Calculated properties

[DFT-r2SCAN] Pd13S3 (Fd-3m, cubic): Pd 4d partial density of states at the Fermi level per eV per Pd atom = 0.64, S 3p partial density of states at the Fermi level per eV per S atom = 0.65
[DFT-r2SCAN] Sc4HfAs5 (Immm, orthorhombic): ⟨V_Bader⟩(Sc) = 11.0 Å3, ⟨V_Bader⟩(Hf) = 14.2 Å3, ⟨V_Bader⟩(As) = 28.9 Å3
[DFT-r2SCAN] Pd8Sb2P (C2/m, monoclinic): volume per atom = 16 Å³ per atom
[DFT-r2SCAN] Zr4CoBi (P21/m, monoclinic): ⟨V_Bader⟩(Zr) = 18.8 Å3, ⟨V_Bader⟩(Co) = 21.9 Å3, ⟨V_Bader⟩(Bi) = 35.9 Å3